compound	system	theory	remark	reaction energy ΔE referenced to the isolated molecule and the bare glass, negative if favorable [eV]
AlN (amorphous)	reaction Al-N + NH3 → Al-NH2 + H-N of one molecule with one Al-N bond, at one 1.9 Å bond picked as typical, with the attacked Al bonded to 4 N, and the leaving N to 4 Al at angles of 112°, 116° and 121° to the bond	rev-vdW-DF2 on r²SCAN+rVV10 geometries	the same calculation in r2SCAN+rVV10 missed its lab check on reaction energies; a learned potential made the glass; other bonds change too; the search is unsure in glasses with a metal; the attacked bond doesn't fully break	1.86